First-principles data

DFT-LDA gives Bi2Sb2SeTe5 in C2/m an energy of formation of -0.18 eV/atom.

GGA-PBEsol gives CoRhAs2 in Pmn21, no. 31 a volume of 14.2 Å³/atom.

GGA-PBEsol gives Rb2AuAs in Cmcm, no. 63 (remark: without LO-TO splitting) a top optical phonon of 209 cm-1.

HSE gives SrSnN2 in I-42d, no. 122 (remark: without LO-TO splitting) a top optical phonon of 696 cm-1.

r²SCAN gives RbGaSbH in P3m1, no. 156 a mean electron mass of 0.08 m_e.

r²SCAN predicts that Ba2ZnF6 in P-3m1, no. 164 has a lattice constant a of 5.788 Å, a lattice constant c of 4.498 Å, a density of 5.779 g/cm³, a mean distance to the nearest neighbour of 2.188 Å, a shortest distance from Ba to its first shell of neighbours of 2.756 Å and a longest distance from Ba to its first shell of neighbours of 2.898 Å.

B3LYP gives ordered In0.6Al0.4P0.4As0.6 in R3m, no. 160 (+0.5% biaxial strain in the (0001) plane) a computed smallest direct gap of 1.193 eV, an energy relative to the unstrained cell of 0.561 meV/atom and a mean in-plane stress, positive in tension of 0.678 GPa.

MACE-MPA-0 (machine-learned potential) gives LiAgPb2Cl6 in R3, no. 146 a lowest optical phonon at the zone centre (negative if imaginary) of 36.05 cm⁻¹.

mBEEF predicts that Nb2Mn3Sn in R-3m, no. 166 (on the lattice of Nb2Mn3Ge) has a net moment of 0.77 μB/atom.

DFT-LDA predicts that Ta3VW4 in P4/mmm, no. 123 has a volume of 15.7 Å³/atom.

HSE gives ZnBi2TiO6 in R3, no. 146 a computed band gap of 4.08 eV.

PET-OMAD-S (machine-learned potential) predicts that AgCuIn2Se4 in I-4, no. 82 (+1.5% shear strain between [001] and [100]) has an energy relative to the unstrained cell of 0.401 meV/atom and a shear stress of 0.343 GPa.